First-principles data

Calculations on Eu₂Li₂Te₂HF (P-4m2) (1 + 1 superlattice) with r2SCAN meta-GGA yield an electron effective mass m* of 0.57 m_0. With SCAN, we obtain for CsKNbVN4 (F-43m) (1 + 1 superlattice) an electron effective mass m* of 0.34 m_0.